Calculated properties

[r2SCAN meta-GGA] Ca4Ru6O19 in I23: mean electron effective mass = 3.90 electron masses